When AlHF(a) → AlF(a) + H(a) on the Al-terminated (100) face of NiAl is calculated with rev-vdW-DF2, the transition-state Al–H bond length for the bond being broken is 2.76 angstrom, the transition-state imaginary-mode wavenumber with immobile slab atoms, sign dropped is 515 1/cm, the net Bader charge of the adsorbate at the transition state is -0.76 e and the zero-point vibrational energy correction to the forward reaction barrier is -0.06 eV.